Simulation summary

| Compound | Case | Theory | Remark | Surface stress along the 5.06 Å cell edge (tensile positive) [N/m] | Surface stress perpendicular to the 5.06 Å cell edge (tensile positive) [N/m] | Absolute in-plane shear surface stress parallel to the 5.06 Å cell edge [N/m] |
|---|---|---|---|---|---|---|
| substrate-free ZrO2 film with a thickness of 6 cation layers, cut parallel to the (001) plane of the polar Pca21 crystal | polar axis along c, N-for-O substitution on the positive face and H⁺ adsorption on the negative face, 1 of each per 27 Å² cell | r2SCAN+rVV10 | not checked against measurements | -0.47 | -1.41 | 0.51 |
| slab model of the antipolar orthorhombic Pbca Hf0.5Zr0.5O2 (100) surface (free-standing, 6 cation layers) | indexing cell: 10.0 × 5.2 × 5.1 Å, cation order: alternating Hf/Zr planes, H2O coverage: 1 per 27 Å² cell on each face | r2SCAN+rVV10 | not checked against measurements | -2.82 | 0.43 | 0.01 |